| Formula | Case | Functional | Effective coordination number around Hf | Mean bond distance of Hf to its bonded neighbours [Å] | Effective coordination number around Zr | Mean bond distance of Zr to its bonded neighbours [Å] | Effective coordination number around C | Mean bond distance of C to its bonded neighbours [Å] |
|---|---|---|---|---|---|---|---|---|
| C-substituted o-Hf₀.₅Zr₀.₅O₂ (Pca2₁, polar) with C on 3.12% of anion sites and compensating vacancies on 3.12% of O sites | σ = 0, single SQS configuration, Hf₁₆Zr₁₆C₂O₆₀ | r²SCAN+rVV10 | 6.6 | 2.131 | 6.6 | 2.150 | 3.9 | 2.167 |